## Hf2Se7TeTi2 (space group Pm)
r²SCAN+D3(BJ) results
mean density of states in a window of roughly ±0.4 eV centred on E_F: 0.275 states/eV per atom

## AlTi2W (space group Fm-3m), neutral W vacancy, supercell size: 32 atoms
r²SCAN+SOC results
remark: doubtful: the average over energy may be far from the value at the Fermi level itself, and can even change the other way
mean density of states in a window of roughly ±0.4 eV centred on E_F: 0.647 states/eV per atom

## Cd4SnS5 (space group I4/mmm), neutral Cd vacancy (site 1 of 2), 50-atom cell
r2SCAN results
mean density of states in a window of roughly ±0.4 eV centred on E_F: 0.104 states/eV per atom

## Ni3Pd3SnSr2 (space group P1)
PBEsol results
mean density of states in a window of roughly ±0.4 eV centred on E_F: 0.762 states/eV per atom
G_VRH: 31.44 GPa
Young's modulus (Voigt–Reuss–Hill average): 85.20 GPa
frequency of the highest optical mode at Γ in the computed cell: 235.1 cm-1
formation energy referenced to the C2/m phases of Sr2Pd6Sn and Sr2Ni6Sn: 12.02 meV per atom
VRH Poisson's ratio: 0.355